[r2SCAN+D3(BJ)+SOC] Nb-Al compound Nb₅Al (space group C2/m), Ga_{Al} center, site fraction 1/4: D(E) averaged from about 0.4 eV below to about 0.4 eV above EF = 0.872 states/eV per atom